First-principles data

[DFT-r2SCAN] NdAlF₆ [R3̄] (remark: 4f levels left out): calculated band gap = 7.70 eV
[DFT-HSE06] InBH₄ [F4̄3m]: calculated band gap = 3.81 eV